Calculated properties

We ran N12 on a neutral Rh monovacancy (site 3 of 3) in tetragonal La₂Rh₄AlGe₃ in No. 115 (30-atom supercell, referenced to the pure elements) (remark: doubtful: it includes the strain energy of another functional's geometry) and found that its formation energy is 1.9 eV.

We ran HSE on a neutral native Se interstitial in monoclinic ordered PbSe₀.₃₇₅Te₀.₆₂₅ in No. 10 (32 atoms per supercell) and found that its calculated widest gap near the Fermi level is 0.827 eV and its calculated gap between filled and empty levels is 0.827 eV.